| formula | symmetry | functional | 300 K effective density of valence-band states NV [cm⁻³] | E(VB) − E(VB−1) in the spin channel of the valence-band maximum [eV] | ΔE to VB top of opposite spin [eV] |
|---|---|---|---|---|---|
| CuAcIO6 | C2 | r2SCAN meta-GGA | 4.1e+20 | 1.03 | 0.54 |